Y-substituted Hf site at the (-111) twin boundary of monoclinic-phase HfO₂, Hf site at 1.0 Å from the boundary plane, net charge -1, 1 solute/1.32 nm² by r²SCAN (remark: not checked against measurements; no finite-size charge correction; the two grains differ in potential) => E_seg relative to a substitutional site in bulk HfO₂ (negative if bound) -0.70 eV